Compound, Symmetry, Theory, Net moment [μB/atom]
TiNb2Mo, Fm-3m, r²SCAN, 0.00